DFT results

GaAlBAs2P [P1], P1 order with 50% unlike pairs by HSE06 → calculated band gap 1.3 eV